Calculated properties

- SiHCl3 on Si(110) terminated by one H atom per surface Si atom, coverage 0.80 per nm², intact: r²SCAN+rVV10 net Bader charge on the adsorbate -0.01 e, vacuum level shift on adsorption -0.23 eV
- amorphous mixed oxide of indium, gallium and zinc in the atomic proportions 5:1:6, Zn atom (neighbours O at 1.97, 1.99 and 2.03 Å; H at 1.54 Å; nearest metal Zn at 2.97 Å; 1.54 Å from the defect) at an O vacancy with one H 2.6 Å away (charge -1; as H on metal; the missing O was bonded to 2 In and 2 Zn; the metals nearest to the vacant site are In at 1.6 Å, In at 1.9 Å, Zn at 2.6 Å, Zn at 2.7 Å and Zn at 2.9 Å): r²SCAN ΔSCF (remark: not checked against measurements; a learned potential made the glass; it may ionize in a larger cell; metals trap two of the electrons, and in HSE06 such forms are almost never as stable as charge +1; without the cell's charged background, about 0.2 eV higher per unit of positive charge) core-level Zn 2p binding-energy shift (relative to its element's mean in the defect-free film) 0.14 eV
- initially adsorbate-free Cu(111) slab with N added at an areal density of 6.1 nm⁻², recoil ejection of N from the surface, kick along the outward normal to the N atom, which has 4 N-Cu bonds to the surface and lies 0.16 Å below the highest atom, 0.66 nm² cell at 0 K, one trajectory after a recoil of 6.124 eV: r²SCAN molecular dynamics force pulling the N back (at 5.98 fs) 2.72 eV/Å, force pulling the N back (at 12.76 fs) 3.62 eV/Å, force pulling the N back (at 19.92 fs) 3.09 eV/Å, force pulling the N back (at 31.91 fs) 0.86 eV/Å, force pulling the N back (at 47.44 fs) 0.51 eV/Å, force pulling the N back (at 64.29 fs) 0.31 eV/Å
- Si3N4 [P31c, trigonal], α-Si3N4-type structure, in tension along [10-10], other stresses relaxed: r2SCAN strain energy (at 15% tensile strain) 254.9 meV/atom, strain energy (at 17.5% tensile strain) 336.9 meV/atom, strain energy (at 18.8% tensile strain) 379.2 meV/atom
- Co [Fm-3m, cubic], free-standing wire, 1.27 nm across and running along [110],, 30 atoms per repeat: PBEsol (remark: this method missed its lab check on elements' work functions) work function 4.70 eV
- a-GaZnO (Ga:Zn = 1:2), Zn atom (bonded to 4 O; 3.98 Å from the defect) at an O vacancy holding one H (charge +1; as H on metal; the missing O was bonded to 4 Zn; nearest metals Zn at 1.7 Å, Zn at 1.9 Å, Zn at 2.1 Å, Zn at 2.4 Å and Zn at 3.4 Å): LAK on r²SCAN geometries (remark: such values missed their lab check; a learned potential made the glass) quadrupole coupling C_Q of ⁶⁷Zn 35.1 MHz
- adsorbed CH3CH on Al-terminated Ni2Al3(10-11): RPBE//rev-vdW-DF2 (remark: the same calculation in rev-vdW-DF2 missed its lab check) formation energy (against CH4(g) and H2(g)) 1.41 eV
- initially clean NiAl(110) with 8.7 Cl atoms added per nm², recoil ejection of Cl from the surface, kick along the outward normal to the Cl atom, which has 1 Cl-Ni and 2 Cl-Al bonds to the surface and is outermost, 0.92 nm² cell at 0 K, one trajectory after a recoil of 3.829 eV: r²SCAN molecular dynamics (remark: the fragment may still share charge with the slab where its flight was stopped) rise of the Cl (at 13.2 fs) 0.58 Å, rise of the Cl (at 24.57 fs) 1.03 Å, rise of the Cl (at 40.43 fs) 1.56 Å, rise of the Cl (at 55.98 fs) 2.00 Å, rise of the Cl (at 78.04 fs) 2.53 Å, rise of the Cl (at 101.41 fs) 3.02 Å
- H2O adsorbed on Ir(211) precovered with 1.6 (MeCp) per nm², 1.82 nm² cell: rev-vdW-DF2 (remark: this method missed its lab check on clean surfaces) adsorption energy (negative if bound) -0.64 eV
- ordered Hf0.5Zr0.5O2 [Pc, monoclinic], Y substitutional on Zr paired with a C substitutional on O, polar orthorhombic phase, Hf and Zr in alternate (001) planes, charge 0, spin 1/2, on the O site with 2 Hf and 1 Zr at a mean 2.11 Å, about C1 symmetry, nucleus: O with 2 Zr at 2.03 to 2.11 Å and 1 Hf at 2.24 Å, 2.75 Å from the atom with the most spin: PBEsol on HSE06 geometries (remark: this charge is never the stable one) isotropic ¹⁷O hyperfine coupling a -7.62 MHz, axial ¹⁷O hyperfine coupling b (A∥ = a + 2b) -3.45 MHz, quadrupole coupling eQVzz/h of ¹⁷O 1.19 MHz, net spin on the atom (in its Voronoi cell) 0.025 electrons
- theta-TaN(0001) terminated by Ta, ordered monolayer of the thiol C6H6S (R-SH → RS* + ½ H2, R = phenyl): rev-vdW-DF2 (remark: this kind of calculation missed its lab check; at one density or more, a ring has leant over, and binds through its carbons) packing density with the lowest energy per molecule (out of 3.36, 3.84 and 4.48) 3.36 molecules/nm²
- the first intermediate in the aqueous cleavage of the Ge-Ge bond of Ge(GeH3)(OH)2-GeH3 (a cluster model of germanium) by OH⁻, 4 further explicit waters, etchant at 1 mol/L, associative path; at this point: adduct: B3LYP-D4/C-PCM Ge-Ge distance (bond to the leaving group) 2.450 Å
- amorphous SiO2 with 4.1 OH per nm², band of the Si-O stretch of OH bonded to Si (mixed with the motion of the slab's own bonds; 4 modes per cell) at the reacting site before the step O-H* + SiMe3(OMe) → O-SiMe2(OMe)* + CH4, 1.5 nm² cell: r²SCAN+rVV10 (remark: not checked against measurements; one small patch, and a learned potential made the glass) infrared intensity (per cell, field normal to the surface) 240 km/mol
- TS1 for Si–N bond cleavage in Si(OH)3–NH2 (silicon nitride cluster model) by OH⁻ in water, 2 further explicit waters, etchant at 1 mol/L, associative path; at this point: Si-O forms: ωB97M-V/SMD//B3LYP-D4 Si-N Wiberg bond order (bond to the leaving group) 0.80, intrinsic atomic orbital charge on the central Si 1.84 e, intrinsic atomic orbital charge on the leaving N -1.06 e, Si-O Wiberg bond order (forming bond) 0.21
- hexagonal BN, Si substitutional on B paired with a B-on-N antisite defect, at the measured lattice, charge +1: r2SCAN (remark: such values missed their lab check) initial-state N 1s binding-energy shift from the perfect crystal (mean over 2 atoms 1.9 Å from the defect's centre) 0.86 eV, initial-state N 1s binding-energy shift from the perfect crystal (one atom 2.6 Å from the defect's centre) 2.76 eV, initial-state N 1s binding-energy shift from the perfect crystal (mean over 2 atoms 2.8 Å from the defect's centre) 0.59 eV, initial-state N 1s binding-energy shift from the perfect crystal (one atom 3.4 Å from the defect's centre) 0.75 eV, initial-state N 1s binding-energy shift from the perfect crystal (one atom 3.5 Å from the defect's centre, the lower in value of 2 sorts there) 0.73 eV, initial-state N 1s binding-energy shift from the perfect crystal (mean over 2 atoms 3.5 Å from the defect's centre, the higher in value of 2 sorts there) 1.13 eV
- a-InGaO (In:Ga = 1:2), H atom (neighbours Ga at 1.62 Å (which has 4 O), Ga at 1.93 Å (5 O); nearest O at 2.44 and 2.59 Å) at an O vacancy holding one H (charge 0; as H on metal; the missing O was bonded to 3 Ga; nearest metals Ga at 1.6 Å, Ga at 2.2 Å, Ga at 2.6 Å, Ga at 2.8 Å and Ga at 3.1 Å): HSE06 on r²SCAN geometries (remark: a learned potential made the glass; this form is never the stable one in HSE06) net s spin on the atom (in its PAW sphere) 0.006 electrons
- cyclic adsorbate CH(SiI3)CHCHCHCH on the Si termination of HfSi(210) (lattice constants a > c > b): optB88-vdW//rev-vdW-DF2 (remark: the same calculation in rev-vdW-DF2 missed its lab check on binding energies) harmonic free energy of adsorption at 10 Pa (200 °C) -1.20 eV, harmonic free energy of adsorption at 10 Pa (300 °C) -0.89 eV, harmonic free energy of adsorption at 10 Pa (400 °C) -0.59 eV
- the product complex of the gas-phase ligand exchange WO2(C2H5)Cl + Zn(C2H5)2 → WO2(C2H5)2 + Zn(C2H5)Cl, singlet: ωB97X-D3(BJ) W-Cl distance (bond that the reaction breaks) 2.67 Å, W-Cl Mayer bond order (bond that the reaction breaks) 0.41, Zn-C distance (bond that the reaction breaks) 4.11 Å, Zn-C Mayer bond order (bond that the reaction breaks) 0.00, W-C distance (bond that the reaction forms) 2.12 Å, W-C Mayer bond order (bond that the reaction forms) 1.03
- adsorbed Mg monomer at a type-B step (triangular microfacet) on Pt(111): RPBE (remark: the same calculation in r2SCAN+rVV10 missed its lab check on barriers) hopping barrier on the upper terrace 0.125 eV, Ehrlich-Schwoebel barrier by a hop (descent saddle less terrace saddle) 0.375 eV
- Cu2Al3 [P-3m1, trigonal], freestanding 1 nm thick membrane with (0001) surface orientation, made, 10 atomic layers, both faces Al-terminated and cut 0.95 Å above the next Cu layer: r2SCAN relaxed interlayer spacing (layers 1 and 2 from the top) 0.871 Å, relaxed interlayer spacing (layers 2 and 3 from the top) 0.735 Å, relaxed interlayer spacing (layers 3 and 4 from the top) 0.942 Å
- the gas-phase abstraction Ru(dmbd)(CO)3 + F → Ru(CH3C(CH2)C(CH2)CH2)(CO)3 + HF, dmbd: 2,3-dimethylbutadiene: ωB97X-D3(BJ) Hirshfeld charge on the Ru in the first product 0.29 e, F-H distance (new bond in the second product) 0.93 Å, F-H Mayer bond order (new bond in the second product) 0.97, Hirshfeld charge on the F in the second product -0.22 e
- S replacing a dangling-bond N atom whose back-bonds go to two Si and one Ga, near an interface of Si3N4 on polar GaN, 1.3 Å into the amorphous Si3N4 from interface 1, the Ga face, (0001), of GaN against Si3N4: HSE06 (remark: one site in one model) net spin moment (charge state 0) 0.00 μB, length of the S atom's shortest bond, to Si (charge state 0) 2.097 Å, intrinsic atomic orbital (IAO) charge of the S atom (charge state 0) -0.24 e
- the reaction Mo(PhEt)2* → Mo(cyclo[C(CHCH3)CHCHCHCHCH])(PhEt)* + H* on Mo(321) precovered with 0.6 PhEt per nm², 1.67 nm² cell, PhEt: ethylbenzene: harmonic transition-state theory on optB88-vdW//rev-vdW-DF2 (remark: the same calculation in rev-vdW-DF2 missed its lab check on clean surfaces' barriers; any barrier to entering the layer is left out; may be too fast, as any rise to the separated fragments isn't counted) log10 of the reaction probability per collision from the gas (300 °C, if the layer doesn't block it) 0.0
- H2O2/F⁻-mediated oxidation of the Ge-Ge bond of Ge(OH)3-GeH3 (cluster model for Ge) in water, 3 further explicit waters, etchant at 1 mol/L, its parts already together, multistep oxidation: ωB97M-V/SMD//B3LYP-D4 (remark: this method missed its lab check; probably too high, as this functional overestimates saddles with a long O-O bond) Gibbs energy of the second transition state relative to the separated reactants (Ge-O forms, Ge-Ge breaks, O-O breaks and 2 H transfers, 25 °C) 120.1 kJ/mol